Calculated properties

Crystal; System; Functional; Minimum Si-Pd distance between adsorbate Si and surface Pd [angstrom]
SiH3(NMe2) adsorbed on bare Pd(111); coverage 0.95 per nm², reacted: split into SiC2H7N (on Pd) and 2 × H (on Pd), 2 Si-H bonds opened; rev-vdW-DF2; 2.28